DFT results

According to PBE0-D3(BJ)//ωB97X-D3(BJ), the gas-phase dissociation TiF4(PMe3) → TiF3(PMe3) + F (remark: not checked against measurements) has a bond dissociation energy at 0 K of 5.20 eV.

According to PBE0-D3(BJ)//ωB97X-D3(BJ), the reaction ScCl3(NH3)(g) → ScCl2(NH3)(g) + Cl(g) (remark: not checked against measurements) has a bond dissociation energy at 0 K of 5.23 eV.

At the r2SCAN-D4//ωB97X-D3(BJ) level, the reaction TaF2(g) → TaF(g) + F(g) (remark: not checked against measurements; a ground state's spin is unsure) shows a bond dissociation energy at 0 K of 6.96 eV.

At the B2GP-PLYP-D3(BJ)//ωB97X-D3(BJ) level, the gas-phase dissociation WCpH → WCp + H (remark: not checked against measurements; a ground state's spin is unsure; a structure keeps a stray imaginary mode) shows a bond dissociation energy at 0 K of 3.52 eV.

According to r2SCAN-D4//ωB97X-D3(BJ), the gas-phase dissociation Ru(CO)3(N2) → Ru(CO)2(N2) + CO (remark: not checked against measurements) has a bond dissociation energy at 0 K of 1.91 eV.

At the ωB97M-V//ωB97X-D3(BJ) level, the reaction IrO(OH)(g) → Ir(OH)(g) + O(g) (remark: not checked against measurements; unsure, as CCSD(T) disagrees; includes a large, rough spin-orbit shift) shows a bond dissociation energy at 0 K of 5.56 eV.

According to B2GP-PLYP-D3(BJ)//ωB97X-D3(BJ), the gas-phase dissociation InO2 → InO + O (remark: not checked against measurements) has a bond dissociation energy at 0 K of 2.37 eV.

According to B2GP-PLYP-D3(BJ)//ωB97X-D3(BJ), the reaction CCl3O(g) → CCl3(g) + O(g) (parent molecule: trichloromethoxy radical) (remark: not checked against measurements) has a bond dissociation energy at 0 K of 3.47 eV.